{"compound": "Mo(110), with half a layer of O in threefold hollows (2×1)", "system": "surface Mo atom (bonded to O and 10 Mo, and to C and In of the adsorbate; 1.1 Å below the adsorbate-free surface's top heavy atom) beside reacted InMe3 (split into CH3In (on Mo) and 2 × CH3 (on Mo)), coverage 0.89 per nm²", "method": "PBEsol ΔSCF on r²SCAN+rVV10 geometries", "remark": "its lab check passed, but had no case like this; other products may be lower", "Mo 3d5/2 binding energy (referenced to the Fermi level, calibrated to one measured line) [eV]": 228.04, "binding energy offset of the molybdenum 3d5/2 photoemission peak from the substrate's own peak [eV]": 0.15}